Formula, Method, Remark, Shortest interatomic distance to C at the equilibrium adsorption site (lowest in energy) [Å], "Adatom z coordinate at its ground-state site, with the clean surface's topmost atom at z = 0 [Å]", q_Bader at the most stable adsorption site [e], "abs(ms) of the adatom from Hirshfeld partitioning, lowest-energy adsorption site [μB]"
lone cobalt adatom on the graphene surface, r²SCAN+rVV10, functionals disagree on its spin, 2.25, 1.74, 0.36, 2.64
single cobalt adatom on cobalt (0001) with a quarter-monolayer carbon coverage, RPBE, the added element's arrangement is assumed, 1.79, 1.00, 0.52, 0.77